First-principles data

1. intermetallic TiTaW2 in F-43m: r2SCAN meta-GGA absorption of a small sphere in water (400 to 700 nm) 13 μm²/μm³, absorption of a small sphere in water (700 to 1350 nm) 6.6 μm²/μm³
2. Mg4Rh2SnGe in P-6m2: r2SCAN meta-GGA absorption of a small sphere in water (400 to 700 nm) 21 μm²/μm³, absorption of a small sphere in water (700 to 1350 nm) 4.8 μm²/μm³
3. Pt8Cu3B2 (platinum copper boride) in C2/m: r2SCAN meta-GGA absorption of a small sphere in water (400 to 700 nm) 15 μm²/μm³, absorption of a small sphere in water (700 to 1350 nm) 4.5 μm²/μm³
4. Ca5In3 in P-62m: r2SCAN meta-GGA absorption of a small sphere in water (400 to 700 nm) 30 μm²/μm³, absorption of a small sphere in water (700 to 1350 nm) 5.8 μm²/μm³
5. YScNb2Ge2 (yttrium scandium niobium germanide) in P4mm: r2SCAN meta-GGA absorption of a small sphere in water (400 to 700 nm) 12 μm²/μm³, absorption of a small sphere in water (700 to 1350 nm) 4.8 μm²/μm³
6. intermetallic SrCa2Pd6Pt3 in R-3m: r2SCAN meta-GGA absorption of a small sphere in water (400 to 700 nm) 18 μm²/μm³, absorption of a small sphere in water (700 to 1350 nm) 4.8 μm²/μm³
7. intermetallic Er2RuIn in P4/mmm: r2SCAN meta-GGA absorption of a small sphere in water (400 to 700 nm) 14 μm²/μm³, absorption of a small sphere in water (700 to 1350 nm) 5.7 μm²/μm³
8. intermetallic LaPt in Cmcm: r2SCAN meta-GGA absorption of a small sphere in water (400 to 700 nm) 14 μm²/μm³, absorption of a small sphere in water (700 to 1350 nm) 11 μm²/μm³
9. Ca3InBi2N in Immm: r2SCAN+rVV10 absorption of a small sphere in water (400 to 700 nm) 7.2 μm²/μm³, absorption of a small sphere in water (700 to 1350 nm) 4.2 μm²/μm³
10. Ca2InAl in Fm-3m: r2SCAN meta-GGA absorption of a small sphere in water (400 to 700 nm) 20 μm²/μm³, absorption of a small sphere in water (700 to 1350 nm) 7.1 μm²/μm³
11. intermetallic RuCuZnAl in Pmmm: r2SCAN meta-GGA absorption of a small sphere in water (400 to 700 nm) 19 μm²/μm³, absorption of a small sphere in water (700 to 1350 nm) 6.8 μm²/μm³
12. Cu2PS3 in Imm2: r2SCAN meta-GGA absorption of a small sphere in water (400 to 700 nm) 9.7 μm²/μm³, absorption of a small sphere in water (700 to 1350 nm) 4.8 μm²/μm³